Simulation summary

compound & symmetry & system & functional & remark & result \\
\hline
monoclinic zirconium(IV) oxide & P2₁/c & nearest-neighbor Mg(Zr)–Ti(Zr) pair, charge -1, spin 1/2, about C1 symmetry, nucleus: O with 3 Zr at 2.06 to 2.22 Å, 2.62 Å from the atom with the most spin & HSE06 hybrid DFT & this charge is never the stable one & principal component of A(¹⁷O) with the smallest absolute value -3.52 MHz; ¹⁷O principal hyperfine coupling constant (middle by magnitude) -3.97 MHz; principal component of A(¹⁷O) with the largest absolute value -38.1 MHz; A_iso^core(¹⁷O) 9.62 MHz \\
the reaction CNH* → CN* + H* on Si/Ti-terminated Ti5Si3(0001) & - & - & optB88-vdW//rev-vdW-DF2 & not checked against measurements; the program warned about an electronic state; an adsorbed atom has sunk below the surface & reaction energy at infinite separation of the adsorbed species -1.01 eV \\